{"formula": "slab model of the tetragonal HfO2 (112) surface (P42/nmc, free-standing, 8 cation layers)", "case": "indexed on a 3.6 × 3.6 × 5.2 Å cell, with 3 HCl taken up on each face per 36 Å² cell", "xc": "r²SCAN+rVV10", "remark": "not checked against measurements; it may have no barrier to the lower form; sensitive to the arrangement of H; only metastable", "magnitude of the difference between its faces' vacuum levels [eV]": 0.00, "change in ionisation energy from the bare film (from the bulk band edge, mean of both faces) [eV]": 2.85}
{"formula": "freestanding Hf0.5Zr0.5O2 membrane with (111) faces and 5 cation layers, derived from the monoclinic P21/c polymorph", "case": "Hf and Zr in alternate planes, with 2 × (O replaced by NH) on each face per 49 Å² cell", "xc": "PBEsol on r²SCAN+rVV10 geometries", "remark": "not checked against measurements; sensitive to the arrangement of H", "magnitude of the difference between its faces' vacuum levels [eV]": 0.01}
{"formula": "freestanding ZrO2 membrane with (100) faces and 6 cation layers, derived from the monoclinic P21/c polymorph", "case": "with 4 H2O taken up on each face per 28 Å² cell", "xc": "PBEsol on r²SCAN+rVV10 geometries", "remark": "not checked against measurements; some molecules are loosely bound and turn easily; sensitive to the arrangement of H", "magnitude of the difference between its faces' vacuum levels [eV]": 0.09}